Computed values

| compound | space group | case | functional | remark | result |
|---|---|---|---|---|---|
| CCl + I⁺ + 2e⁻ channel in the electron ionization of gas-phase CClI | - | - | r2SCAN-D4//ωB97X-D3(BJ) | - | 0 K thermochemical threshold energy 12.40 eV |
| reaction SiI* + H* → HI* + Si* on Si-terminated tetragonal MoSi2(112) precovered with 7.3 Si per nm² | - | in-plane cell area 1.24 nm² | harmonic transition-state theory on r2SCAN+rVV10//rev-vdW-DF2 | the same calculation in rev-vdW-DF2 missed its lab check on clean surfaces' barriers; an adsorbed state may be short-lived; the surface itself rearranges; the layer rearranges into a lower form than its reference; the search may have missed a lower arrangement of the layer; only an estimate, as no saddle converged | log10 of the reverse rate coefficient in s⁻¹ per surface site at 300 °C, for unit coverages of the reacting species 0.9 |
| SiH2Cl2 adsorbate on a fluorinated wurtzite-type ZnO(10-10) slab, 11.9 F atoms/nm² | - | coverage 0.75 per nm², reacted: split into SiH2FCl (with F from the surface, unbound) and Cl (on Zn), 1 Si-Cl bond opened | rev-vdW-DF2//r2SCAN+rVV10 | not checked against measurements; the surface is metastable, as it has a lower form; other products may be lower | reactive adsorption energy relative to the gas-phase molecule (negative = exothermic) -1.27 eV |
| MoO2Cl2 adsorbed on bare β-Ga2O3(010) | - | coverage 0.73 per nm², reacted: split into MoO2Cl (on Ga and O) and Cl (on Ga), 1 Mo-Cl bond opened | HSE06-D3//r2SCAN+rVV10 | not checked against measurements; the surface is metastable, as it has a lower form; other products may be lower | reactive adsorption energy relative to the gas-phase molecule (negative = exothermic) -4.46 eV |
| Pt2Al3 | P-3m1 | 0.2 at.% excess Al | RPBE + dilute-defect thermodynamics | the same calculation in r2SCAN missed its lab check on diffusion in compounds; a lower path may exist | Q_eff ⊥ c (300 °C, Al antisite-vacancy pair, formation + migration) 2.29 eV; effective E_a of diffusion by the divacancy mechanism at 300 °C, basal plane, sum of formation and migration energies 3.54 eV |
| unsupported 8-cation-layer (011) slab cleaved from ferroelectric o-Hf0.5Zr0.5O2 (Pca21) | - | polar axis along c, alternating Hf and Zr planes, 1 H2O adsorbed on each surface and 1 H⁺ transferred from the positive to the negative surface per 37 Å² cell | r2SCAN+rVV10 | not checked against measurements | cation layer 7–8 spacing change vs. bulk (layer 1 at the positive polar face) -7.4 % |
| the reaction cyclo[CH2CH2CHCHCH]* → CpH* + H* on Mo/N-terminated β-Mo2N(001) | - | - | RPBE//rev-vdW-DF2 | not checked against measurements | ΔE_r (each adsorbed species calculated separately) -0.29 eV |
| gaseous TaCl4(dmp) | - | name: tetrachloro(3-dimethylaminopropyl)tantalum | binary-encounter-Bethe (BEB) theory on Hartree-Fock orbitals with an ωB97M-V threshold | not checked against measurements; Hartree-Fock's electronic state may differ from DFT's | peak total electron-impact ionisation cross-section 30.3 Å²; electron ionization (EI) cross-section peak energy 75 eV |
| unsupported 6-cation-layer (100) slab cleaved from ferroelectric o-Hf0.5Zr0.5O2 (Pca21) | - | polar axis c, Hf and Zr in alternate planes, 1×2 cell, bare, doped with 1 Sr for Hf and 1 O vacancy per 51 Å² cell, dopants in the second cation layer at the face with the lower vacuum level before doping | one-shot HSE06 on r2SCAN+rVV10 orbitals and geometries | not checked against measurements; includes a lasting rearrangement of the host; the k-mesh can miss a band edge | ionisation energy (face with the higher vacuum level before doping) 8.36 eV; ionisation energy (face with the lower vacuum level before doping) 7.84 eV; electron affinity (face with the higher vacuum level before doping) 3.13 eV; electron affinity (face with the lower vacuum level before doping) 2.61 eV; calculated band gap (counting any surface states) 5.23 eV |
| beta-Si3N4 | P63/m | Bi on Si's site, net spin 1 μB at charge 0 and 0 μB at charge -1, in a metastable form at charge -1 | DD-r2SCAN | one charge is never the lowest (negative U); such values missed their lab check | vertical PL energy, conduction band electron captured by the defect at q = 0 2.69 eV; E_opt (vertical), electron photoionization to the conduction band from charge -1 4.53 eV; vertical photoluminescence energy for hole capture at charge -1 2.42 eV; vertical photoionization energy for hole emission from charge state 0 4.26 eV |
| single gas-phase pair of neutral O and Zr atoms | - | lowest unrestricted SCF solution located | scalar-relativistic r2SCAN | - | S² expectation value at an internuclear distance of 0.15 Å 0.00; S² expectation value at an internuclear distance of 0.2 Å 0.00; S² expectation value at an internuclear distance of 0.25 Å 2.00; S² expectation value at an internuclear distance of 0.3 Å 2.00; S² expectation value at an internuclear distance of 0.35 Å 2.00; S² expectation value at an internuclear distance of 0.4 Å 2.00 |
| gas-phase reaction P(NEt2)3 → P(NEt2)2 + NEt2 | - | - | a collision-limit estimate on ωB97M-V//PBE0-D3(BJ) | not checked against measurements | common logarithm of an upper bound on the high-pressure-limit rate constant in s⁻¹ at 200 °C -9.5; common logarithm of an upper bound on the high-pressure-limit rate constant in s⁻¹ at 300 °C -4.1; common logarithm of an upper bound on the high-pressure-limit rate constant in s⁻¹ at 400 °C -0.4 |